With PBEsol, we obtain for Ga6P5As (space group P-4m2, No. 115) (ε_[100] = +0.5%, uniaxial) a hole eff. mass (directional harmonic avg.) of 0.188 m₀, a strain energy of 0.177 meV atom⁻¹ and a longitudinal stress in uniaxial tension (+) or compression (−) of 0.668 GPa.

When GaP0.75As0.25 (alloy, F-43m) is measured, the band gap is 2.12 eV (300 K, indirect, single-crystal epitaxial film, optical measurement). Calculations on Ga4P3As (space group Cm) (+1.5% uniaxial strain along [010]) with HSE06@PBE yield a computed band gap of 1.84 eV.

Calculations on wolframite-type scandium orthotantalate (space group P2/c, No. 13) (ε_[001] = +1.5%, uniaxial) with r2SCAN yield a computed direct band gap of 4.535 eV.

Calculations on SbGaPAs (space group R3m, No. 160) with LDA (remark: doubtful: it relaxed to a cell whose proportions differ from the given one's by over 8%) yield an E_form of 0.07 eV/atom.